Computed values

gaseous Ta(NEt)Cl3⁺, doublet, cation of: trichloro(ethylimido)tantalum by ωB97X-D3(BJ) -> maximum Cl-Ta-N angle 108 degrees